Compound, Space group, Case, Functional, Remark, Result
Ag2Ga2GeO6, C2/m, -, PBEsol, doubtful, mean electronic relative permittivity 4.527; long-wavelength refractive index (mean over directions) 2.127
KBa2BiO5, Immm, -2% biaxial strain in the (010) plane, r²SCAN+D3(BJ), -, mean electronic relative permittivity 3.896; long-wavelength refractive index (mean over directions) 1.974
ordered Cd0.5Zn0.5Se0.25Te0.75, Cm, on the lattice of Mg2Zn2SeTe3, PBEsol, doubtful, mean electronic relative permittivity 8.949; long-wavelength refractive index (mean over directions) 2.991
RbIn2TlSe4, P-6m2, +2% biaxial strain in the (10-10) plane, PBEsol, doubtful, mean electronic relative permittivity 9.263; long-wavelength refractive index (mean over directions) 3.044
BaCu2S2, I41/amd, -2% biaxial strain in the (001) plane, PBEsol, -, mean electronic relative permittivity 6.436; long-wavelength refractive index (mean over directions) 2.537
CsKAuSb, P21/m, -, r²SCAN, doubtful, mean electronic relative permittivity 6.608; long-wavelength refractive index (mean over directions) 2.571
Rb2K2OBr2, I4/mmm, -, PBEsol, doubtful, mean electronic relative permittivity 2.849; long-wavelength refractive index (mean over directions) 1.688
Ba2CaSnSe2S2, P2/m, -, PBEsol, -, mean electronic relative permittivity 7.077; long-wavelength refractive index (mean over directions) 2.660
ordered In0.5Al0.25Ga0.25S, Cm, -, r²SCAN, -, mean electronic relative permittivity 7.758; long-wavelength refractive index (mean over directions) 2.785
ordered ZnSn0.5Ge0.5P2, I-4, +2.4% shear strain between [100] and [001], PBEsol, doubtful, mean electronic relative permittivity 12.45; long-wavelength refractive index (mean over directions) 3.529
zincblende MgTe, -, -, LDA, -, mean electronic relative permittivity 5.619; long-wavelength refractive index (mean over directions) 2.370; birefringence (extraordinary less ordinary index) 0.000
NaZn2GaO4, I-42m, -, PBEsol, -, mean electronic relative permittivity 4.014; long-wavelength refractive index (mean over directions) 2.004
Ag3AlGa2O6, C2/m, -, PBEsol, doubtful, mean electronic relative permittivity 6.220; long-wavelength refractive index (mean over directions) 2.494
LiBrF2, R-3m, -, PBEsol, doubtful, mean electronic relative permittivity 2.804; long-wavelength refractive index (mean over directions) 1.675
ordered CsBeBr2.5Cl0.5, Cm, -, r²SCAN, -, mean electronic relative permittivity 2.733; long-wavelength refractive index (mean over directions) 1.653
Rb2Na2HfTe4, C222, -, PBEsol, -, mean electronic relative permittivity 4.274; long-wavelength refractive index (mean over directions) 2.067
BaCu2HfS4, I222, +2.4% uniaxial strain along [100], AK13, -, mean electronic relative permittivity 5.170; long-wavelength refractive index (mean over directions) 2.274
LiIBr2, P63/mmc, -2% uniaxial strain along [1-100], r²SCAN, doubtful, mean electronic relative permittivity 4.488; long-wavelength refractive index (mean over directions) 2.119
Li2CdGeBr6, R3, -, LDA, -, mean electronic relative permittivity 4.940; long-wavelength refractive index (mean over directions) 2.223; birefringence (extraordinary less ordinary index) 0.023
K5PS, P4/mmm, -, SOGGA, doubtful, mean electronic relative permittivity 5.270; long-wavelength refractive index (mean over directions) 2.296
ScZn3InO6, R3m, -, r²SCAN+D3(BJ)-ATM, -, mean electronic relative permittivity 4.184; long-wavelength refractive index (mean over directions) 2.045
BaSe3, P4/mbm, -, HLE16, doubtful, mean electronic relative permittivity 10.51; long-wavelength refractive index (mean over directions) 3.242
YWN3, R3c, at 2.5 GPa, LDA, -, mean electronic relative permittivity 12.79; long-wavelength refractive index (mean over directions) 3.576
Li2MgGeS4, I-4, -, r²SCAN, -, mean electronic relative permittivity 4.110; long-wavelength refractive index (mean over directions) 2.027; birefringence (extraordinary less ordinary index) 0.047